DFT results

We ran DFT-PBEsol on La4Ag2O (No. 139) and found that its mass per unit volume is 7.074 g/cc, its mean nearest-neighbour distance is 2.659 Å, its unit cell dimension a is 4.946 Å, its c is 15.11 Å and its mean Ag-site bond distance (CN = 5) is 3.105 Å.
We ran CAM-B3LYP on AlGa3P2Sb2 (C2) (-3% biaxial strain in the (100) plane) and found that its calculated E_gap is 4.04 eV.
We ran DFT-HSE06 on TaPt3 (Fmmm) and found that its D(E) averaged from about 0.4 eV below to about 0.4 eV above E_F is 0.283 states/eV per atom.
We ran PET-OMat-S (machine-learned potential) on Mg3VO4 (No. 13) (-2.4% isotropic strain within the (100) plane) (remark: without LO-TO splitting) and found that its ω_max(Γ) is 583 cm-1.
We ran DFT-PBEsol on KB3S5 (No. 1) (+2.4% [010] uniaxial strain) and found that its softest optical mode frequency at q = 0 (negative if unstable) is 66.62 cm-1.
We ran DFT-PBEsol on Sc3HfSn2N2 (P3m1) and found that its B_0 is 127 GPa.
We ran DFT-r2SCAN on In2Ga3NAs4 (No. 160) and found that its atomic volume is 22.3 Å3/atom.
We ran evGW0@r²SCAN on K2NiF4-type Ba2SnO4 (+4.5% [100] uniaxial strain) and found that its calculated min. direct gap is 5.006 eV.
When In4LiI5 (No. 166) (in the Ag4LiI5 lattice) is calculated with DFT-PBEsol (remark: without LO-TO splitting), the ω_max(Γ) is 305 cm-1.
We ran PET-OMAD-S (machine-learned potential) on AgGaSnS4 (No. 82) and found that its B_0 is 34 GPa.
We ran HISS on Pb3SrO4 (No. 65) (remark: doubtful) and found that its harmonic mean of the directional hole effective masses is 0.154 m₀.
When MgCu4Zn (F-43m) is calculated with PET-OMat-S (machine-learned potential), the polycrystalline P-wave velocity is 4.633 km s⁻¹, the transverse elastic wave velocity in the polycrystal is 2.286 km s⁻¹ and the Debye temperature from elastic constants is 318.7 K.
When Cr3MnAl2 (No. 99) (in the Cr3MnGa2 lattice) is calculated with DFT-r2SCAN, the D(E) averaged from about 0.2 eV below to about 0.2 eV above E_F is 0.653 states/eV per atom.
We ran DFT-PBEsol on CuNiCo4 (No. 216) (remark: without LO-TO splitting) and found that its ω_max(Γ) is 449 cm-1.
When BaZrF6 (No. 67) (-1.5% isotropic strain within the (001) plane) is calculated with DFT-r2SCAN, the strain energy per atom is 2.649 meV/atom and the average of the two in-plane principal stresses (tension taken as positive) is -1.839 GPa.
We ran PET-OMat-S (machine-learned potential) on MgZn3Sn4As8 (No. 1) and found that its atomic volume is 26.9 Å3/atom.